DFT results

formula & system & method & remark & result \\
\hline
oxidative addition PtCl2(CO)2(g) + CH4(g) → PtH(CH3)Cl2(CO)2(g) & - & transition-state theory with Eckart tunneling on ωB97M-V//ωB97X-D3(BJ) & this method missed its lab check on rates; may be far slower at low pressure & log10(k∞/cm³ molecule⁻¹ s⁻¹) at 100 °C -42.5; log10(k∞/cm³ molecule⁻¹ s⁻¹) at 200 °C -36.1; log10(k∞/cm³ molecule⁻¹ s⁻¹) at 300 °C -31.9; log10(k∞/cm³ molecule⁻¹ s⁻¹) at 400 °C -29.0 \\
protolytic elimination of C2H6 from Ga(C2H5)3 + HI to form Ga(C2H5)2I in the gas phase & - & transition-state theory with Eckart tunneling on r2SCAN-D4//ωB97X-D3(BJ) & the same calculation in ωB97M-V missed its lab check on rates & log10(k∞/cm³ molecule⁻¹ s⁻¹) at 100 °C -12.4; log10(k∞/cm³ molecule⁻¹ s⁻¹) at 200 °C -12.7; log10(k∞/cm³ molecule⁻¹ s⁻¹) at 300 °C -12.8; log10(k∞/cm³ molecule⁻¹ s⁻¹) at 400 °C -12.8 \\
gas-phase oxidative addition of CH3OH to Ir(acac) to form IrH(CH3O)(acac) & acac: acetylacetonate & transition-state theory with Eckart tunneling on ωB97M-V//ωB97X-D3(BJ) & this method missed its lab check on rates; in ωB97M-V at 300 °C it's limited by collisions, so only an upper bound; overstated, as the saddle lies below the reactants; may be far slower at low pressure & log10(k∞/cm³ molecule⁻¹ s⁻¹) at 100 °C -9.4; log10(k∞/cm³ molecule⁻¹ s⁻¹) at 200 °C -9.3; log10(k∞/cm³ molecule⁻¹ s⁻¹) at 300 °C -9.4; log10(k∞/cm³ molecule⁻¹ s⁻¹) at 400 °C -9.7 \\
gas-phase ligand-exchange reaction SiF4 + SiH2Cl2 → SiClF3 + SiH2ClF & - & transition-state theory with Eckart tunneling on PBE0-D3(BJ)//ωB97X-D3(BJ) & not checked against measurements & log10(k∞/cm³ molecule⁻¹ s⁻¹) at 100 °C -35.4; log10(k∞/cm³ molecule⁻¹ s⁻¹) at 200 °C -30.8; log10(k∞/cm³ molecule⁻¹ s⁻¹) at 300 °C -27.9; log10(k∞/cm³ molecule⁻¹ s⁻¹) at 400 °C -25.7 \\
gas-phase reaction Hf(CH3)2Cp2 + SiF(OH)(OSiH3)2 → Hf(OSiF(OSiH3)2)(CH3)Cp2 + CH4 & second reactant: a molecular model of a silanol beside a fluoride; surface modeled: silica & transition-state theory with Eckart tunneling on PW6B95-D3(BJ)//ωB97X-D3(BJ) & not checked against measurements; overstated, as the saddle lies below the reactants & log10(k∞/cm³ molecule⁻¹ s⁻¹) at 100 °C -18.0; log10(k∞/cm³ molecule⁻¹ s⁻¹) at 200 °C -18.1; log10(k∞/cm³ molecule⁻¹ s⁻¹) at 300 °C -18.1; log10(k∞/cm³ molecule⁻¹ s⁻¹) at 400 °C -18.2 \\
the gas-phase addition OsO4 + SiH4 → OsO2(SiH3O)(OH) & - & transition-state theory with Eckart tunneling on r2SCAN-D4//ωB97X-D3(BJ) & not checked against measurements; may be far slower at low pressure & log10(k∞/cm³ molecule⁻¹ s⁻¹) at 100 °C -20.8; log10(k∞/cm³ molecule⁻¹ s⁻¹) at 200 °C -19.0; log10(k∞/cm³ molecule⁻¹ s⁻¹) at 300 °C -17.8; log10(k∞/cm³ molecule⁻¹ s⁻¹) at 400 °C -16.9 \\
gas-phase oxidative addition Rh(C2H4)(acac) + Si2H6 → Rh(C2H4)(SiH3)2(acac) & acac: acetylacetonate & transition-state theory with Eckart tunneling on PBE0-D3(BJ)//ωB97X-D3(BJ) & the same calculation in ωB97M-V missed its lab check on rates; in ωB97M-V at 300 °C it's limited by collisions, so only an upper bound; overstated, as the saddle lies below the reactants; may be far slower at low pressure & log10(k∞/cm³ molecule⁻¹ s⁻¹) at 100 °C -9.5; log10(k∞/cm³ molecule⁻¹ s⁻¹) at 200 °C -9.4; log10(k∞/cm³ molecule⁻¹ s⁻¹) at 300 °C -9.4; log10(k∞/cm³ molecule⁻¹ s⁻¹) at 400 °C -9.4 \\
gas-phase oxidative addition Ir(MeCp) + CH3OH → IrH(CH3O)(MeCp) & - & transition-state theory with Eckart tunneling on CCSD(T)//ωB97X-D3(BJ) & the same calculation in ωB97M-V missed its lab check on rates; needs a change of spin, so may be far slower; overstated, as the saddle lies below the reactants; may be far slower at low pressure; strong spin-orbit coupling is left out; its basis overbinds saddles with such heavy atoms, so the barrier is probably too low & log₁₀ k∞ at 100 °C (singlet PES, k∞ in cm³ molec⁻¹ s⁻¹) -9.4; log₁₀ k∞ at 200 °C (singlet PES, k∞ in cm³ molec⁻¹ s⁻¹) -9.3; log₁₀ k∞ at 300 °C (singlet PES, k∞ in cm³ molec⁻¹ s⁻¹) -9.3; log₁₀ k∞ at 400 °C (singlet PES, k∞ in cm³ molec⁻¹ s⁻¹) -9.4 \\